Calculated properties

| formula | space group | functional | atomic volume [Å^3/atom] |
|---|---|---|---|
| Ca2OTe | P4/nmm | r2SCAN meta-GGA | 22.9 |